At the HSE12s level, the (110) surface of Cs2TlMnCl6 (space group Fm-3m) (14.9 Å film) shows a computed energy gap of 0.00 eV.

According to MACE-MPA-0 (machine-learned potential), a neutral Cu vacancy (site 1 of 2) in Ag3Cu4 (space group R3) (28-atom cell, Ag-rich) has an E_f of 0.86 eV.